Calculated properties

Q: What does HSE12s give for a (100) film of Zr2ZnAl (about 11 Å thick ({110} on the underlying tetragonal axes), with Tl for the outermost Al)?
A: The work function is 3.98 eV.

Task: estimate the DFT-r2SCAN result for the (11-20) surface of YPt2Al in R-3m (8.7 Å film).
Answer: work function 4.27 eV

Task: estimate the DFT-PBEsol result for a (100)-oriented surface of Ag₂Al₂Ba in No. 129 (6.9 Å thick film).
Answer: work function 3.20 eV

Q: What does EV93 give for a (110) slab of GePtRu₃Si₃ (thickness ≈ 11 Å, V substituted for the outermost Si)?
A: The work function is 4.10 eV.

Q: What does DFT-r2SCAN give for a (112̄0)-oriented surface of Sc₂Zn₂Zr₃ in No. 160 (11.9 Å thick film)?
A: The work function is 3.80 eV.

Task: estimate the DFT-PBEsol result for the (010) surface of CoAu5In4 in Cm (8.8 Å film).
Answer: work function 4.54 eV

Q: What does DFT-r2SCAN give for a (112̄0)-oriented surface of CNP₂Ti₄ in No. 164 (4.7 Å thick film)?
A: The work function is 4.12 eV.

Task: estimate the DFT-r2SCAN result for a (110)-oriented surface of Fe₃RuTi₄ in No. 123 (4.2 Å thick film).
Answer: work function 4.34 eV

Task: estimate the DFT-r2SCAN result for a (112̄0)-oriented surface of AsBi₂S in No. 166 (4.0 Å thick film).
Answer: work function 4.14 eV

Q: What does DFT-r2SCAN give for a (110)-oriented surface of As₂Mo in No. 12 (9.1 Å thick film)?
A: The work function is 4.77 eV.

Q: What does DFT-PBEsol give for a (101̄0)-oriented surface of Cu₂IrSc₄Zn in No. 166 (5.3 Å thick film)?
A: The work function is 3.45 eV.

Task: estimate the DFT-PBEsol result for a (100) film of Zr3Ta2C5 (about 14 Å thick ({211} on the underlying cubic axes)).
Answer: work function 4.57 eV

Task: estimate the DFT-PBEsol result for a (112̄0)-oriented surface of FeNi₃ in No. 166 (3.7 Å thick film).
Answer: work function 4.49 eV

Q: What does EV93 give for the (100) surface of Co3Si in I4/mmm (7.1 Å film)?
A: The work function is 4.19 eV.

Task: estimate the DFT-PBEsol result for a (100)-oriented surface of Al₂LaPdPt in No. 129 (6.5 Å thick film).
Answer: work function 3.87 eV

Task: estimate the optPBE-vdW result for a (100) slab of BiHfMg (film thickness ca. 11 Å, Miller indices {110} in the underlying tetragonal lattice, Al substitution at the outermost Mg positions).
Answer: work function 4.28 eV

Task: estimate the SOGGA result for a (001) slab of Ag₄Se₅Sn (thickness ≈ 8 Å, Zr substituted for the outermost Sn).
Answer: work function 5.20 eV

Q: What does DFT-r2SCAN give for a (100)-oriented surface of Ru₃W in No. 139 (5.7 Å thick film)?
A: The work function is 4.78 eV.

Q: What does DFT (LDA) give for a (100) slab of CaCuRuSi₂ (thickness ≈ 8 Å, Sr substituted for the outermost Ca)?
A: The work function is 3.83 eV.

Q: What does rVV10 give for a two-dimensional structure of Hf₃PtS₄Te₄ in No. 10 (1-layer slab)?
A: The work function is 5.07 eV.

Q: What does DFT-HSE06 give for a (110)-oriented surface of Sn₃Te in No. 123 (12.3 Å thick film)?
A: The work function is 4.05 eV.

Task: estimate the DFT-r2SCAN result for a (110)-oriented surface of GaY₃Zn₂ in No. 123 (9.9 Å thick film).
Answer: work function 3.63 eV

Task: estimate the DFT-r2SCAN result for a (100)-oriented surface of GeHfS in No. 129 (7.2 Å thick film) (remark: doubtful).
Answer: work function 4.58 eV

Q: What does r²SCAN+D3(BJ) give for a (001)-oriented surface of C₂Mo₂NbW in No. 4 (12.1 Å thick film)?
A: The work function is 3.90 eV.